formula, space group, theory, remark, ΔE_mix vs. Cmcm TiB and Cmcm TiC [meV per atom]
orthorhombic Ti2BC, "Amm2, #38", DFT-r2SCAN, doubtful: the cell and its end members may not have kept one structure, 168.6